ZrAlCN (space group P4/mmm), +1.5% biaxial strain in the (001) plane by PBE -> min. optical phonon freq. at Γ (imag. as negative) -78.95 cm⁻¹
hexagonal-diamond germanium (space group P6_3/mmc) by PBEsol -> min. optical phonon freq. at Γ (imag. as negative) 47.75 cm⁻¹
hcp lithium (space group P6_3/mmc) by SevenNet-l3i5 (machine-learned potential) -> min. optical phonon freq. at Γ (imag. as negative) 92.16 cm⁻¹
alpha-boron by PBEsol -> min. optical phonon freq. at Γ (imag. as negative) 489.1 cm⁻¹, orientationally averaged electronic relative permittivity εr,∞ 9.534, direction-averaged n(0) 3.088; vs lab value: B (beta-rhombohedral, R-3m): electronic permittivity = 8.4 (polycrystal, short-wavelength side of the 21 um absorption band); B (phase not stated): refractive index = 3.4